## CH2CNH adsorbed on the Al/Ru termination of RuAl(110)
rev-vdW-DF2 results
N-H bond length within the adsorbate: 1.03 Å